DFT results

formula; space group; system; functional; work function [eV]
V2Mo3Cr4(10-10) surface; #164; slab thickness = 3.6 Å; DFT-PBEsol; 4.1
Ti2TaMo3(11-20) surface; #156; slab thickness = 9.1 Å; hybrid DFT (HSE06); 4.7